Simulation summary

compound	space group	case	theory	distance from the Er atom to its nearest neighbour, C (charge +1) [Å]	displacement of the Er atom from the lattice site (charge +1) [Å]	distance from the Er atom to its nearest neighbour, C (charge 0) [Å]	displacement of the Er atom from the lattice site (charge 0) [Å]
3C-SiC	F-43m	Er on C's site	DFT-HSE06	2.44	0.92	2.44	0.90